Crystal; Space group; Theory; Hole mass (harmonic mean over directions) [m_e]
AlGaP2; P-4m2; DFT (PBE); 0.278